GGA-PBEsol predicts that Fe₂Pd₅ [C2/c, No. 15] (under uniaxial strain of -0.8% in the [010] direction) has a lattice constant a of 12.07 Å, a lattice constant b of 4.603 Å, a lattice constant c of 7.009 Å, a density of 11.01 g/cm³, a mean distance to the nearest neighbour of 2.616 Å and a shortest distance from Pd to its first shell of neighbours of 2.604 Å.
HISS gives TaPd [Pm3̄m, No. 221] a calculated band gap of 0.00 eV.
GGA-PBEsol gives Pd₅AuBi [P4/mmm, No. 123] (remark: without LO-TO splitting) a highest zone-center phonon of 201 cm⁻¹.
optB88-vdW predicts that PdO₂F₅ [P1, No. 1] (external pressure of 1 GPa) has a density of states within about 0.2 eV of the Fermi level of 0.682 states/eV per atom.
bond-order (force field) predicts that Cd₂Zn₅Te₇ [R3m, No. 160] ((0001)-plane biaxial strain: +0.5%) has a volume of 29.3 Å³ per atom.
HSE06 predicts that Y2C3N6 [R-3c] has a lattice constant a of 6.458 Å, a lattice constant c of 29.62 Å, a density of 2.773 g/cm³, a mean distance to the nearest neighbour of 1.423 Å, a shortest distance from Y to its first shell of neighbours of 2.333 Å and a longest distance from Y to its first shell of neighbours of 2.384 Å.
GGA-PBEsol gives PbAg₂GeO₄ [I222, No. 23] (external pressure of 16 GPa) a volume of 12.8 Å³ per atom.
HSE06 gives LiAlSe2 [Pmm2] a density of 3.487 g/cm³ and a mean distance to the nearest neighbour of 2.435 Å.
MACE-MPA-0 (machine-learned potential) predicts that hcp Co [P63/mmc] (-0.8% uniaxial strain along [1-100]) has an energy relative to the unstrained cell of 0.547 meV/atom and a uniaxial stress, positive in tension of -2.029 GPa.
HSEsol predicts that Gd₂Co₂B₃C [P1, No. 1] has a magnetic moment of 2.04 μB per atom.
r²SCAN gives SrNiCoSn₂ [P4/nmm, No. 129] a volume of 20.6 Å³ per atom.
PET-OMAD-S (machine-learned potential) predicts that RbBaP [F4̄3m, No. 216] has a formation energy of -0.61 eV per atom.